Calculated properties

diamond-cubic Ge (space group Fd-3m), Bi on Ge's site next to a vacancy of Ge, at the measured lattice, charge -2, spin 1/2, about Cs symmetry, nucleus: Ge with 4 Ge at 2.45 to 2.48 Å, 4.26 Å from the atom with the most spin, mean of 2 alike by PBEsol on HSE06 geometries (remark: probably depends on the cell's size; sensitive to the k-mesh; the isotropic part lacks core polarization) => isotropic ⁷³Ge hyperfine coupling a -5.16 MHz, axial ⁷³Ge hyperfine coupling b (A∥ = a + 2b) -1.61 MHz
rutile GeO2, Cu incorporated on the Ge sublattice, charge -2, spin 1/2, about C2h symmetry, nucleus: Ge with 6 O at 1.80 to 1.93 Å, 2.83 Å from the atom with the most spin, mean of 2 alike by DD-PBE0 on HSE06 geometries (remark: the isotropic part lacks core polarization) => isotropic ⁷³Ge hyperfine coupling a 3.65 MHz, axial ⁷³Ge hyperfine coupling b (A∥ = a + 2b) 0.10 MHz